DFT results

Task: estimate the optB88-vdW//rev-vdW-DF2 result for BH3 on acac-precovered Ru(10-15) (1.8 acac/nm²) (1.69 nm² cell, acac: acetylacetonate) (remark: the same calculation in rev-vdW-DF2 missed its lab check on clean surfaces; the clean surface's cell may differ in width).
Answer: shift in adsorption energy vs. the clean surface (positive if weaker) -0.10 eV

Q: What does RPBE//rev-vdW-DF2 give for Ir(C2H4)2(acac) adsorbed on Ir(211) precovered with 5.5 H per nm² (1.82 nm² cell, acac: acetylacetonate) (remark: the same calculation in rev-vdW-DF2 missed its lab check on clean surfaces; it may split as it lands)?
A: The shift in adsorption energy vs. the clean surface (positive if weaker) is 1.00 eV.

Task: estimate the optB88-vdW//rev-vdW-DF2 result for Rh(CH2CHCH2)3* on N-precovered Rh(111), 3.8 N nm⁻² (1.57 nm² cell) (remark: the same calculation in rev-vdW-DF2 missed its lab check on clean surfaces; it may split as it lands; it binds differently on the clean surface).
Answer: shift in adsorption energy vs. the clean surface (positive if weaker) 0.26 eV

Task: estimate the r2SCAN+rVV10//rev-vdW-DF2 result for CH3O adsorbed on (CH3)3CN-precovered Mo(321) with 3.0 (CH3)3CN per nm² (1.67 nm² cell) (remark: the same calculation in rev-vdW-DF2 missed its lab check on clean surfaces; the layer has a lower arrangement that the search missed; the search may have missed a lower arrangement of the layer; the clean surface's cell may differ in width).
Answer: shift in adsorption energy vs. the clean surface (positive if weaker) 0.16 eV